DFT results

Within DFT (r2SCAN), Na4Ca4La2O9 in Cmmm, No. 65 is found to have a magnetic moment of 0.0 μB per atom.
Within DFT (r2SCAN), double perovskite LiBa2ReO6 in Fm-3m, No. 225 is found to have a volume of 13 Å³ per atom.